{"formula": "gas-phase reaction AuMe(N2) → AuMe + N2", "xc": "r2SCAN-D4//PBE0-D3(BJ)", "remark": "this method missed its lab check", "bond dissociation enthalpy at 298 K [kJ/mol]": 70.3}
{"formula": "gas-phase reaction Zr(SiH3)4 → Zr(SiH3)3 + SiH3", "xc": "PBE0-D3(BJ)", "remark": "not checked against measurements", "bond dissociation enthalpy at 298 K [kJ/mol]": 220.9, "reaction entropy at 298 K and 1 bar [J/(mol K)]": 146}
{"formula": "the gas-phase reaction MoCl4(NMe2) → MoCl3(NMe2) + Cl", "xc": "PBE0-D3(BJ)", "bond dissociation enthalpy at 298 K [kJ/mol]": 227.9, "reaction entropy at 298 K and 1 bar [J/(mol K)]": 133}
{"formula": "gas-phase reaction SiH2(NH2Me) → SiH2 + MeNH2", "xc": "ωB97M-V//PBE0-D3(BJ)", "remark": "not checked against measurements", "bond dissociation enthalpy at 298 K [kJ/mol]": 129.0, "Gibbs energy of reaction at 298 K and 1 bar [kJ/mol]": 86, "Gibbs energy of reaction at 500 K and 1 bar [kJ/mol]": 56, "Gibbs energy of reaction at 700 K and 1 bar [kJ/mol]": 28}
{"formula": "gas-phase reaction GaBr3(NCMe) → GaBr3 + MeCN", "case": "NCMe: acetonitrile", "xc": "r2SCAN-D4//PBE0-D3(BJ)", "remark": "this method missed its lab check", "bond dissociation enthalpy at 298 K [kJ/mol]": 78.5}
{"formula": "the gas-phase reaction Zr(OMe)4(thf) → Zr(OMe)4 + THF", "case": "thf: tetrahydrofuran", "xc": "ωB97M(2)//PBE0-D3(BJ)", "remark": "not checked against measurements", "bond dissociation enthalpy at 298 K [kJ/mol]": 51.6}
{"formula": "gas-phase reaction HfBr → Hf + Br", "xc": "CCSD(T)//PBE0-D3(BJ)", "remark": "not checked against measurements; spin-orbit coupling is treated only roughly", "bond dissociation enthalpy at 298 K [kJ/mol]": 403.1}
{"formula": "gas-phase reaction S(OiPr)2 → S(OiPr) + OiPr", "xc": "CCSD(T)//PBE0-D3(BJ)", "remark": "not checked against measurements", "bond dissociation enthalpy at 298 K [kJ/mol]": 275.0}
{"formula": "gas-phase reaction PtMe2(cod) → PtMe2 + cod", "case": "cod: 1,5-cyclooctadiene", "xc": "ωB97M-V//PBE0-D3(BJ)", "remark": "not checked against measurements", "bond dissociation enthalpy at 298 K [kJ/mol]": 234.0, "Gibbs energy of reaction at 298 K and 1 bar [kJ/mol]": 172, "Gibbs energy of reaction at 500 K and 1 bar [kJ/mol]": 130, "Gibbs energy of reaction at 700 K and 1 bar [kJ/mol]": 90}
{"formula": "gas-phase reaction TiCp2(OtBu)2 → TiCp2(OtBu) + OtBu", "xc": "ωB97M(2)//PBE0-D3(BJ)", "remark": "not checked against measurements", "bond dissociation enthalpy at 298 K [kJ/mol]": 283.4}
{"formula": "gas-phase reaction Mo(NtBu)2H2 → Mo(NtBu)2H + H", "xc": "CCSD(T)//PBE0-D3(BJ)", "remark": "not checked against measurements", "bond dissociation enthalpy at 298 K [kJ/mol]": 305.5}
{"formula": "gas-phase reaction ZnHI → ZnI + H", "xc": "r2SCAN-D4//PBE0-D3(BJ)", "bond dissociation enthalpy at 298 K [kJ/mol]": 314.6}
{"formula": "the gas-phase reaction AsMe2(iBu) → AsMe2 + iBu", "xc": "r2SCAN-D4//PBE0-D3(BJ)", "bond dissociation enthalpy at 298 K [kJ/mol]": 238.5}
{"formula": "gas-phase reaction Nb(NtBu)(NMe2)3 → Nb(NtBu)(NMe2)2 + NMe2", "xc": "PBE0-D3(BJ)", "remark": "not checked against measurements", "bond dissociation enthalpy at 298 K [kJ/mol]": 338.8, "reaction entropy at 298 K and 1 bar [J/(mol K)]": 213}
{"formula": "the gas-phase reaction SnMe3(NMe2) → SnMe3 + NMe2", "xc": "ωB97M-V//PBE0-D3(BJ)", "remark": "not checked against measurements", "bond dissociation enthalpy at 298 K [kJ/mol]": 264.8, "Gibbs energy of reaction at 298 K and 1 bar [kJ/mol]": 211, "Gibbs energy of reaction at 500 K and 1 bar [kJ/mol]": 174, "Gibbs energy of reaction at 700 K and 1 bar [kJ/mol]": 137}
{"formula": "the gas-phase reaction SiH2(PH3) → SiH2 + PH3", "xc": "ωB97M(2)//PBE0-D3(BJ)", "remark": "not checked against measurements", "bond dissociation enthalpy at 298 K [kJ/mol]": 97.5}